First-principles data

r2SCAN+rVV10 predicts that Bi substituting for Se (site 2 of 2) in Pb3SSeTe in P3m1 (1 in 6) has a computed maximum bandgap in the neighbourhood of the Fermi energy of 0.472 eV and a computed energy separation between the highest filled and lowest empty states of 0.000 eV.
DFT-HSE06 predicts that Rb2NaTlF6 in Fm-3m has a computed maximum bandgap in the neighbourhood of the Fermi energy of 5.686 eV and a computed energy separation between the highest filled and lowest empty states of 5.686 eV.